Calculated properties

Q: What does Meep, on r²SCAN give for Pt3Gd [Pm-3m]?
A: The wire-grid polarizer extinction ratio at 365 nm is 30.5 dB and the wire-grid polarizer transmittance at 365 nm is 67 %.

Q: What does Meep, on r²SCAN give for Co4Ca3Ge4 [I-43m]?
A: The wire-grid polarizer extinction ratio at 365 nm is 23.6 dB and the wire-grid polarizer transmittance at 365 nm is 65 %.